At the DD-r²SCANH with spin-orbit coupling level, Zn3BeS4 [I-42m] shows an offset of the lowest direct gap above the band gap computed with DD-r²SCANH of 0.00 eV.
At the DD-r²SCANH with spin-orbit coupling level, Ag2S [Cmcm] shows an offset of the lowest direct gap above the band gap computed with DD-r²SCANH of 0.40 eV.